compound, space group, system, functional, Bi solution energy E_sol [eV], enthalpy of solution of Bi at saturation [eV], Bi solute misfit volume ΔV [Å^3]
Ti₃AlC₄, Pm-3m, bismuth dissolved at low concentration, r2SCAN, 4.22, 4.22, 10.8
Co3Ir7, C2/m, dilute Bi solute, r2SCAN, 2.08, 2.16, 8.9
Hf₂SnN MAX phase, -, bismuth dissolved at low concentration, r2SCAN, 1.07, 1.07, 1.9
Ti₄AgC₃, P6₃/mmc, bismuth dissolved at low concentration, r2SCAN, -1.08, -0.80, 5.1
CuAl2-type iron digermanide, -, bismuth dissolved at low concentration, r2SCAN, 1.45, 1.45, 14.2
Ti₄C₃, C2/m, bismuth dissolved at low concentration, r2SCAN, 4.84, 5.12, 23.7
Sc3Hf5N8, R-3m, dilute Bi solute, r2SCAN, 5.71, 5.71, 10.3
orthorhombic molybdenum digermanide, -, bismuth dissolved at low concentration, r2SCAN, 1.62, 1.62, 10.7